Calculated properties

Task: estimate the DFT-r2SCAN result for Nb3Zn (space group Pm-3n).
Answer: density 8.37 g/cm³, energy relative to competing phases 73 meV/atom, cohesion energy 5.21 eV per atom and total density of states (TDOS) at E_F 1.08 per eV per atom

Q: What does DFT-r2SCAN give for MoCr3H4 (space group No. 194)?
A: The shear modulus of elasticity is 101 GPa and the elastic modulus (E) is 238 GPa.

Q: What does r2SCAN+U+rVV10 give for FeScSb2O6 (space group No. 146)?
A: The volume per atom is 15.5 Å^3/atom.

Task: estimate the DFT-r2SCAN result for Mn3FeIr2 (space group No. 38).
Answer: volume per atom 13.6 Å^3/atom